Computed values

MgMoN2 (P63/mmc), Au substituting for Mg, 1 in 8 by r²SCAN+rVV10 (remark: doubtful) => total spin magnetic moment of the cell 0.400 μB, maximum atom-resolved spin moment 0.140 μB
Nd2CN2O2 (P-3m1) by HSE12 => magnetization M 0.86 μ_B/atom
orthorhombic Bi2OSF2 (#26), tin at the bismuth position (Sn_Bi) (7-fold site), substituted fraction x = 1/8 by r²SCAN+D3(BJ) => a-axis length 3.799 Å, lattice parameter b 7.694 Å, lattice parameter c 7.042 Å, mean dopant-site bond length (CN = 7) 2.582 Å, volumetric strain based on volume per atom -0.138 %
W2S3Te (P2/m), sheet, 3 layers by HSE06+D3 => theoretical VBM–CBM gap 1.42 eV